Calculated properties

HSE06 hybrid DFT run on α-quartz SiO2 in P3_221, zirconium-on-silicon substitution next to a sulfur-on-oxygen substitution (remark: the host may rearrange around S_O–Zr_Si(+2)) finished: double donor level (2+/+) above Ev = 1.45 eV, double donor level (2+/+) below Ec = 6.33 eV